First-principles data

With PBEsol on r2SCAN geometries, we obtain for amorphous Ti42Si8N50 with one Ti atom replaced by P (unweighted average over sites) (remark: not checked against measurements; a learned potential made the glass; sites were chosen for an easy hop of the host's atom) an E_m into a neighbouring V_Ti of 1.32 eV. With RPBE on r2SCAN geometries, we obtain for amorphous Ti47N33O20 with one Ti atom replaced by Zn (unweighted average over sites) (remark: not checked against measurements; a learned potential made the glass; some hops end in hardly any well; only 1 site gave a value; sites were chosen for an easy hop of the host's atom) an E_m into a neighbouring V_Ti of 0.17 eV and a vacancy-hop activation energy relative to Ti self-diffusion (migration barrier difference minus binding energy) of -0.83 eV.